Calculated properties

| Formula | Symmetry | Case | Functional | Remark | E_rel (reference: P-1 ordering, 46% unlike pairs) [meV/atom] |
|---|---|---|---|---|---|
| Au3AgO4 | P-1 | ordered, space group P-1, 57% unlike pairs | SOGGA | doubtful: it includes the strain energy of another functional's geometry | -1.825 |